Computed values

Formula & Symmetry & Functional & Density of states within about 0.4 eV of the Fermi level [states/eV per atom] \\
\hline
AlW$_2$Mo$_3$ & Pm & LDA & 0.560 \\